DFT results

| Formula | Case | Functional | Remark | EF − E_VBM of the oxide [eV] |
|---|---|---|---|---|
| stack of monoclinic HfO2(010) between W(110) electrodes | interface 1 | LAK | one small model of the interface; the same calculation in HSE06 failed its lab check on electron barriers | 3.63 |